r²SCAN+rVV10 run on CrSeBr (Amm2, No. 38) finished: enthalpy of formation = -0.9 eV/atom
HSE run on Fe2P-type BaI2 finished: calculated Eg^dir = 3.96 eV